DFT results

Task: estimate the PBEsol+DMFT result for GaRu3Cr2 (space group P4/mmm, #123).
Answer: largest persistent d-electron local moment in the paramagnet 1.224 μB, maximum short-time (τ = 0) d-shell moment 2.334 μB and quasiparticle mass renormalization 1.955

Q: What does PBEsol+DMFT give for sodium nickel oxide (NaNiO2) (space group P2/c, #13)?
A: The largest persistent d-electron local moment in the paramagnet is 0.976 μB and the maximum short-time (τ = 0) d-shell moment is 1.322 μB.

Task: estimate the PBEsol+DMFT result for NaMnO2 (space group P2/c).
Answer: largest persistent d-electron local moment in the paramagnet 3.887 μB and maximum short-time (τ = 0) d-shell moment 3.967 μB

Q: What does PBEsol+DMFT give for TiLi2Ag2S4 (space group I-42m, #121)?
A: The largest persistent d-electron local moment in the paramagnet is 0.000 μB and the maximum short-time (τ = 0) d-shell moment is 1.518 μB.

Q: What does PBEsol+DMFT give for AlPt12Cr3 (space group P4/mmm, #123)?
A: The largest persistent d-electron local moment in the paramagnet is 3.481 μB and the maximum short-time (τ = 0) d-shell moment is 3.733 μB.

Task: estimate the PBEsol+DMFT result for Co5Ti (space group F-43m, #216).
Answer: largest persistent d-electron local moment in the paramagnet 1.379 μB, maximum short-time (τ = 0) d-shell moment 1.779 μB and quasiparticle mass renormalization 2.746

Q: What does PBEsol+DMFT give for Mo2ZrS8 (space group P-3m1, #164)?
A: The largest persistent d-electron local moment in the paramagnet is 0.000 μB and the maximum short-time (τ = 0) d-shell moment is 1.728 μB.

Q: What does PBEsol+DMFT give for Co2CrGe (space group P4/mmm, #123) (biaxial ε_∥ = +1.6%, (110) plane)?
A: The largest persistent d-electron local moment in the paramagnet is 2.959 μB and the maximum short-time (τ = 0) d-shell moment is 3.330 μB.